First-principles data

With r²SCAN, we obtain for Ce3InS6 (space group P21212, no. 18) an other spins edge below the valence band top of 0.24 eV and an other spins edge above the conduction band bottom of 0.05 eV.
With r²SCAN, we obtain for KBrF6 (potassium hexafluorobromate) (space group R-3m, no. 166) an energy above hull of 0.0 meV/atom, a cohesive energy of 2.49 eV/atom and a density of 3.20 g/cm³.
With r²SCAN+U, we obtain for Li2MnF5 (space group C2/c, no. 15) a bulk over shear modulus of 2.08, a longitudinal sound speed of 5.38 km/s, a transverse sound speed of 2.91 km/s, a mean sound speed of 3.25 km/s, a Debye temperature of 442 K and a minimum lattice thermal conductivity of 1.3 W/(m K).
Calculations on Pt2AuSi4 (space group R-3m, no. 166) with r²SCAN (remark: elastically unstable) yield a density of 9.99 g/cm³.
With r²SCAN, we obtain for WMo2Cr (space group P4mm, no. 99) a states at Fermi level with spin-orbit coupling of 0.46 per eV per atom.
With r²SCAN, we obtain for CaAuGe2 (space group Cmcm, no. 63) a unscreened plasma energy of free electrons of 4.44 eV, a least unscreened plasma energy over polarisations of 2.04 eV, a lowest plasmon of 13.42 eV, a sunlight absorbed by an opaque piece of 42 %, a daylight through a 10 nm film of 36 % and a width of hyperbolic range of 0.00 eV.
With r²SCAN, we obtain for TiNbAs (space group Pnma) an electrons per atom (filled shells, Ti 3d) of 2.9, a band centre from the Fermi level (filled shells, Ti 3d) of -1.98 eV, an electrons per atom (filled shells, Nb 4d) of 4.5, a band centre from the Fermi level (filled shells, Nb 4d) of -2.62 eV, an electrons per atom (filled shells, As 4s) of 1.5 and a band centre from the Fermi level (filled shells, As 4s) of -12.42 eV.
With r²SCAN, we obtain for SrGaGe (space group P-6m2, no. 187) a resistivity times mean free path along worst axis of 34.5 ×10⁻¹⁶ Ω m².
With r²SCAN, we obtain for LaYS2 (space group R-3m, no. 166) a reflectance (450 nm) of 30 %, a reflectance (550 nm) of 45 %, a reflectance (633 nm) of 69 % and a reflectance (650 nm) of 73 %.
With HSE, we obtain for HgCd4Se5 (space group P3m1) a calculated band gap of 0.9 eV.
With r²SCAN, we obtain for Y7SiSe5 (space group Cmcm, no. 63) a field gradient Vzz (Si) of 2.81 ×10²¹ V/m² and a field gradient's asymmetry (Si) of 0.95.
With r²SCAN, we obtain for Ca3Hg2 (space group P4/mbm, no. 127) a calculated band gap of 0.0 eV.
Calculations on CoSe (space group P-3m1) with r²SCAN+rVV10 shifted to the HSE06 gap yield a refractive index at long wavelengths of 3.17, an electronic permittivity of 10.1, a refractive index at 589 nm of 4.58, a birefringence at long wavelengths of 0.694, a birefringence at 589 nm of 2.095 and an onset of direct absorption at 1 per μm of 2.05 eV.
Calculations on Cu3Au2Zn3 (space group Pmmm, no. 47) with r²SCAN yield a wavelength (dip in reflectance) of 460 nm and a reflectance (dip in reflectance) of 56 %.
Calculations on LaIrSn (space group P-62m, no. 189) with r²SCAN yield a plasma frequency of 2.67 eV, a rms Fermi velocity of 2.97 ×10⁵ m/s, a resistivity times mean free path of 23.5 ×10⁻¹⁶ Ω m², a lowest plasma frequency of 2.57 eV, a highest plasma frequency of 2.86 eV and a resistivity times mean free path along best axis of 19.5 ×10⁻¹⁶ Ω m².
Calculations on Ba2CdUS5 (space group Cmc21, no. 36) with r²SCAN+rVV10 yield a field gradient Vzz (Cd) of 16.1 ×10²¹ V/m² and a field gradient's asymmetry (Cd) of 0.50.